Computed values

O vacancy near the interface of HfO2/SiO2 on Si(001) (model 2), 4.6 Å into the amorphous HfO2 from interface 3, the second interface of SiO2 with HfO2, at a site bonded to 3 Hf / HISS (remark: one site in one model; shallow levels aren't counted; a lower structure may be missing) / single stable charge state over the full range of EF in the Si gap: 2 e
Si on Hf's site near the interface of Hf0.5Zr0.5O2/SiO2 on Si(001), 0.8 Å into the amorphous SiO2 from interface 2, the first interface of SiO2 with Hf0.5Zr0.5O2, at a site bonded to 5 O / TASK (remark: one site in one model; shallow levels aren't counted; includes a wider rearrangement of the stack) / single stable charge state over the full range of EF in the Si gap: 0.00 e
near-interface P_Si in the Si4O5N2/Si(001) system, 1.0 Å into the Si from interface 1 / HISS (remark: one site in one model; shallow levels aren't counted) / single stable charge state over the full range of EF in the Si gap: 1 e
near-interface B_Si in the HfO2/Si(001) system, 8.6 Å into the Si from interface 1, the upper (001) face of Si against HfO2 / TASK (remark: one site in one model; shallow levels aren't counted) / single stable charge state over the full range of EF in the Si gap: -1 e